First-principles data

formula & symmetry & method & result \\
\hline
SrAgGa2Al & I-4m2 & r2SCAN & quadrupole coupling size (Al) 3.81 MHz; highest NQR line (Al) 1.14 MHz \\
TaNi7P2 & I4/mmm & r2SCAN & states at Fermi level with spin-orbit coupling 0.80 per eV per atom; cohesive energy with spin-orbit coupling 5.05 eV/atom \\